compound & space group & functional & average Mg-site bond length (first coordination sphere) [angstrom] \\
\hline
ordered LaMg$_{2.5}$Zn$_{1.5}$ & C2, #5 & r2SCAN & 2.825 \\